- gamma-MnP4, Ru substituting for Mn (site 2 of 2), 1 of 8 replaced: TASK total spin moment ms of the cell 1 μB, maximum site-projected spin moment 1.108 μB